## cobalt disilicide (Fm-3m), Pd in an interstitial position (Pd(i))
r2SCAN results
remark: not checked against measurements
relative formation energy of Pd (most stable site = 0) under extreme Co-rich conditions, at which a native defect forms at no energy cost: 0.65 eV
relative formation energy of Pd (most stable site = 0) under extreme Si-rich conditions, at which a native defect forms at no energy cost: 1.59 eV
relative formation energy of Pd (most stable site = 0) at chemical potentials midway between the two limits: 1.12 eV

## copper dialuminide (I4/mcm), Pd incorporated on the Al sublattice (Pd(Al))
r2SCAN results
remark: not checked against measurements
relative formation energy of Pd (most stable site = 0) under extreme Cu-rich conditions, at which a native defect forms at no energy cost: 0.00 eV
relative formation energy of Pd (most stable site = 0) under extreme Al-rich conditions, at which a native defect forms at no energy cost: 1.30 eV
relative formation energy of Pd (most stable site = 0) at chemical potentials midway between the two limits: 0.64 eV